| Formula | System | Functional | Quadrupole coupling constant CQ(²⁷Al) [MHz] | N↑ − N↓ in the atom's Voronoi cell [electrons] |
|---|---|---|---|---|
| aluminium nitride | missing nitrogen atom complexed with substitutional lithium on the aluminum site (V_N–Li_Al), charge +2, spin 1/2, about Cs symmetry, nucleus: Al with 4 N at 1.86 to 1.90 Å, 1.9 Å from the atom with the most spin, mean of 2 alike | DD-PBE0 on HSE06 geometries | 5.30 | -0.004 |